Calculated properties

Within N12, LuCu$_{2}$O$_{4}$ (I4$_{1}$/a) is found to have a D(E) averaged from about 0.4 eV below to about 0.4 eV above E$_{F}$ of 0.387 states/eV per atom, a spin polarization near the Fermi level of 30.47 % and a maximum site-projected spin moment of 0.217 μB. Within DFT (LDA), purple plague (AuAl$_{2}$) (-1% uniaxial strain along [110]) is found to have a D(E) averaged from about 0.2 eV below to about 0.2 eV above E$_{F}$ of 0.293 states/eV per atom and an average band velocity magnitude at E$_{F}$ of 11.30 10⁵ m/s. Within revTPSS, LuAgSi (P$\bar{6}$2m) (+2.25% shear strain between [1-100] and [11-20]) is found to have a D(E) averaged from about 0.2 eV below to about 0.2 eV above E$_{F}$ of 0.151 states/eV per atom. Within MACE-MPA-0 (machine-learned potential), ordered Cd$_{0.25}$Hg$_{0.75}$S$_{0.25}$Te$_{0.75}$ (Amm2) (+2% biaxial strain in the (001) plane) is found to have a mean atomic volume of 34.7 A^3/atom. Within rev-vdW-DF2, TiTe3 (P21/m) (+3% uniaxial strain along [100]) (remark: doubtful) is found to have a ΔE vs. the undeformed cell of 6.745 meV/atom. Within DFT (LDA), Pd4AgAu2 (C2/m) (remark: doubtful: it includes the strain energy of another functional's geometry) is found to have a formation enthalpy of -0.03 eV atom⁻¹. Within rMS-RPBEl, AuAgF6 (P312) is found to have a theoretical minimum direct band gap of 0.972 eV. K$_{4}$NiPtSe$_{4}$ (Cm) was studied in DFT-HSE06, where its theoretical band gap equals 2.11 eV.